DFT results

According to Tersoff (force field), Ge₄Si (Imma, No. 74) ((010) biaxial strain, ε = -1.5%) has a volume of 22 Å³ per atom. According to PET-OMat-S (machine-learned potential), AlVHf₃Si₃ (Pm, No. 6) (+2.4% strain applied along the [010] axis) has a volume of 17 Å³ per atom. At the MACE-MPA-0 (machine-learned potential) level, AuInO (Cmme, No. 67) shows a volume of 22 Å³ per atom. According to PBEsol, TiGeO4 (Cmmm) (-0.5% biaxial strain in the (010) plane) has a volume of 10 Å³ per atom.